At the r²SCAN level, Co<sub>2</sub>SiV [#216] shows a formation energy of -0.19 eV atom⁻¹.